First-principles data

We ran HSE06 on tetragonal zirconium nitride iodide [P42/nmc] and found that its calculated smallest valence-to-conduction band separation at the same k-point is 2.35 eV.